Computed values

Within LDA, WTi2IrO8 (space group Cmm2) (+0.75% uniaxial strain along [001]) is found to have an average DOS within approximately ±0.4 eV of the Fermi level of 0.254 states/eV per atom.
Hf2Ni12Si7 (space group P-3) was studied in mBEEF, where its average DOS within approximately ±0.4 eV of the Fermi level equals 0.472 states/eV per atom.
Within PBEsol, Sc4Mn2Fe2Si3Ge (space group Pm) (-1.5% biaxial strain in the (010) plane) is found to have an average DOS within approximately ±0.4 eV of the Fermi level of 0.818 states/eV per atom, an electron spin polarization in an energy window around EF of -19.54 %, a largest local spin magnetic moment μ_spin of 1.708 μ_B, a strain-induced change in total energy of 2.013 meV per atom and an average in-plane normal stress (+ tensile, − compressive) of -1.202 GPa.
V3WSi2C6 (space group P3m1) (P3m1 order with 33% unlike pairs) was studied in PBEsol (remark: doubtful: the average over energy may be far from the value at the Fermi level itself, and can even change the other way), where its average DOS within approximately ±0.4 eV of the Fermi level equals 0.513 states/eV per atom.